Computed values

bare monoclinic HfO2(-111), surface Hf atom (bonded to 6 O, and to C of the adsorbate; 1.4 Å below the adsorbate-free surface's top heavy atom) beside intact adsorbed acetylacetone (enol), coverage 0.76 per nm² by HSE06 ΔSCF on r²SCAN+rVV10 geometries (remark: its lab check passed, but had no case like this; at best metastable, as a reacted form is lower; less sure for a transition metal in a compound) => core-level Hf 4f7/2 binding-energy shift (relative to the substrate's own line) 0.02 eV
OH-terminated α-quartz SiO₂(0001) with 9.7 OH nm⁻² as geminal silanols, Hf atom (in C12H33HfN4; bonded to 4 N, and to O of the surface) of reacted Hf(NEtMe)4 (turned into C12H33HfN4 (with H from the slab, on O)), coverage = 0.70/nm2 by r²SCAN ΔSCF on r²SCAN+rVV10 geometries (remark: not checked against measurements; other products may be lower; less sure for a transition metal in a compound) => core-level Hf 4f7/2 binding-energy shift (relative to Hf bonded to 4 N in gaseous Hf(NEtMe)4) 0.49 eV, initial-state part of the Hf 4f7/2 shift (relative to Hf bonded to 4 N in gaseous Hf(NEtMe)4) 1.09 eV, final-state (screening) part of the Hf 4f7/2 shift (relative to Hf bonded to 4 N in gaseous Hf(NEtMe)4) -0.60 eV
β-Si₃N₄(0001) surface with 6.0 NH₂ and 6.0 NH groups per nm², Hf atom (in F5H5HfN3W; bonded to 3 N and F, and to 3 N of the surface) of the adsorbed product of the step Hf-N-H* + WF6 → Hf-N-WF5* + HF (earlier: HfCl4 binds at N-H and loses Cl as HCl, then NH3 replaces the grafted group's Cl with NH2, releasing HCl (three times)), coverage = 0.67/nm2 by r²SCAN ΔSCF on r²SCAN+rVV10 geometries (remark: not checked against measurements; the product may have lower forms; less sure for a transition metal in a compound) => core-level Hf 4f7/2 binding-energy shift (relative to Hf bonded to 4 Cl in gaseous HfCl4) -4.40 eV, initial-state part of the Hf 4f7/2 shift (relative to Hf bonded to 4 Cl in gaseous HfCl4) -3.17 eV, final-state (screening) part of the Hf 4f7/2 shift (relative to Hf bonded to 4 Cl in gaseous HfCl4) -1.23 eV
clean C54 TiSi₂(001) surface, Hf atom (bonded to 4 Cl, and to 2 Si and 2 Ti of the surface) of intact adsorbed HfCl4, coverage = 0.64/nm2 by r²SCAN ΔSCF on r²SCAN+rVV10 geometries (remark: not checked against measurements; the thin slab distorts; the surface is metastable, as it has a lower form; partly dissociated, with a bond stretched by over 18%; less sure for a transition metal in a compound) => core-level Hf 4f7/2 binding-energy shift (relative to Hf bonded to 4 Cl in gaseous HfCl4, after adding the adsorbate-free surface's work function) -5.27 eV, initial-state part of the Hf 4f7/2 shift (relative to Hf bonded to 4 Cl in gaseous HfCl4, after adding the adsorbate-free surface's work function) -2.17 eV, final-state (screening) part of the Hf 4f7/2 shift (relative to Hf bonded to 4 Cl in gaseous HfCl4, after adding the adsorbate-free surface's work function) -3.10 eV